Computed values

reaction Al(iPr-amd)I* → Al(iPr-amd)* + I* on Al-terminated θ-CuAl2(001), iPr-amd: N,N'-diisopropylacetamidinate / RPBE//rev-vdW-DF2 / activation barrier relative to the adsorbed reactant 0.46 eV
reaction Mo(cyclo[C(CH2CH2)CHCHCHCH])(EtCp)* → Mo(EtCp)* + cyclo[C(CH2CH2)CHCHCHCH]* on Mo(110) / rev-vdW-DF2 (remark: this method missed its lab check) / activation barrier relative to the adsorbed reactant 0.62 eV
the reaction Ir(C2H4)* → Ir* + C2H4* on Ir(111) precovered with 9.7 Zn per nm², 1.03 nm² cell / RPBE//rev-vdW-DF2 (remark: the surface itself rearranges; only an estimate, as no saddle converged) / activation barrier relative to the adsorbed reactant 1.63 eV / reverse barrier height, E_b,rev, from products at infinite separation on the surface 0.23 eV
the reaction CH3CCH3* → CH3CCH2* + H* on Ni/Si-terminated NiSi(111) / r2SCAN+rVV10//rev-vdW-DF2 (remark: the same calculation in rev-vdW-DF2 missed its lab check) / activation barrier relative to the adsorbed reactant 1.00 eV
reaction SiHN(CH3)2* → N(CH3)2* + SiH* on Si/Ti-terminated C54-TiSi2(131) (axes a < b < c) / RPBE//rev-vdW-DF2 / activation barrier relative to the adsorbed reactant 0.22 eV
the reaction CH3CH* → CH2CH* + H* on Al-terminated γ-TiAl(110) / rev-vdW-DF2 (remark: this method missed its lab check) / activation barrier relative to the adsorbed reactant 1.04 eV
the reaction cyclo[CH2CH2CHCHCH]* → CpH* + H* on Co/Si-terminated CoSi2(110) / RPBE//rev-vdW-DF2 (remark: the barrier may be too low, as DFT didn't follow the whole path) / activation barrier relative to the adsorbed reactant 0.82 eV
SiH3Cl* → SiH2Cl* + H* step on the Ni-terminated δ-Ni2Si(100) slab (axes b < a < c) / optB88-vdW//rev-vdW-DF2 (remark: the same calculation in rev-vdW-DF2 missed its lab check; it probably has a faster way to split) / activation barrier relative to the adsorbed reactant 0.05 eV / energy of the activated complex relative to the reactant in the gas phase -1.65 eV
decomposition of adsorbed Al(Me-amd)I to adsorbed Al(Me-amd) and adsorbed I on IrAl(110) terminated by both Al and Ir, Me-amd: N,N'-dimethylacetamidinate / optB88-vdW//rev-vdW-DF2 (remark: the same calculation in rev-vdW-DF2 missed its lab check) / activation barrier relative to the adsorbed reactant 0.12 eV
loss of one H atom from adsorbed CH3NC(CH3)NCH2 to the Ru(0001) surface, leaving CH3NC(CH3)NCH* and H* / r2SCAN+rVV10//rev-vdW-DF2 (remark: the same calculation in rev-vdW-DF2 missed its lab check) / activation barrier relative to the adsorbed reactant 0.43 eV / energy of the activated complex relative to the reactant in the gas phase -3.32 eV
dissociation step *Al(CH3)Cl → *AlCl + *CH3 on the (111) facet of Rh / r2SCAN+rVV10//rev-vdW-DF2 (remark: the same calculation in rev-vdW-DF2 missed its lab check; the slab's lower magnetic state isn't used) / activation barrier relative to the adsorbed reactant 0.17 eV
the reaction Ru(OH)* → RuO* + H* on Ru/Si-terminated CsCl-type RuSi(110) / optB88-vdW//rev-vdW-DF2 (remark: the same calculation in rev-vdW-DF2 missed its lab check) / activation barrier relative to the adsorbed reactant 1.45 eV
Ti(NH2)Cl3*-to-Ti(HCl)(NH)Cl2* step over the N/Ti-terminated TiN(100) facet / r2SCAN+rVV10//rev-vdW-DF2 (remark: the same calculation in rev-vdW-DF2 missed its lab check) / activation barrier relative to the adsorbed reactant 2.97 eV
TiSi(210) surface reaction HCN* → CH* + N* (Si-terminated slab, cell edges b < c < a) / RPBE//rev-vdW-DF2 / activation barrier relative to the adsorbed reactant 0.90 eV / energy of the activated complex relative to the reactant in the gas phase -0.05 eV
the reaction SiBrN(CH3)2* → N(CH3)2* + SiBr* on Si-terminated hexagonal MoSi2(10-11) / r2SCAN+rVV10//rev-vdW-DF2 (remark: the same calculation in rev-vdW-DF2 missed its lab check; the saddle has no imaginary mode on a rigid slab; the surface itself rearranges) / activation barrier relative to the adsorbed reactant 0.46 eV
MoO(OH)* → MoO* + OH* on the Mo/N-terminated β-Mo2N(001) surface / optB88-vdW//rev-vdW-DF2 (remark: the same calculation in rev-vdW-DF2 missed its lab check) / activation barrier relative to the adsorbed reactant 1.42 eV
loss of one O atom from adsorbed PF2O to the Co(0001) surface, leaving PF2* and O* / rev-vdW-DF2 (remark: this method missed its lab check) / activation barrier relative to the adsorbed reactant 1.06 eV
I transfer from adsorbed Al(N(CH3)2)3I to the Al-terminated Al3Ta(110) surface to leave adsorbed Al(N(CH3)2)3 / r2SCAN+rVV10//rev-vdW-DF2 (remark: the same calculation in rev-vdW-DF2 missed its lab check) / activation barrier relative to the adsorbed reactant 0.64 eV
surface reaction Nb(CH3)Cl_ads → NbCl_ads + CH3_ads on NbSi2(10-12), Si termination / rev-vdW-DF2 (remark: this method missed its lab check) / activation barrier relative to the adsorbed reactant 0.57 eV
CH2CH(ads) → C2H2(ads) + H(ads) on Al-terminated Al3Ti(110) / rev-vdW-DF2 (remark: this method missed its lab check) / activation barrier relative to the adsorbed reactant 0.61 eV
SiHI2(ads) → SiHI(ads) + I(ads) on Si-terminated Mo3Si(110) / rev-vdW-DF2 (remark: this method missed its lab check) / activation barrier relative to the adsorbed reactant 0.20 eV
reaction Ni(iPr-amd)* → Ni(CH3CH(CH2)NC(CH3)NCH(CH3)CH3)* + H* on Al/Ni-terminated NiAl(110), iPr-amd: N,N'-diisopropylacetamidinate / r2SCAN+rVV10//rev-vdW-DF2 (remark: the same calculation in rev-vdW-DF2 missed its lab check; the barrier may be too low, as DFT didn't follow the whole path) / activation barrier relative to the adsorbed reactant 0.74 eV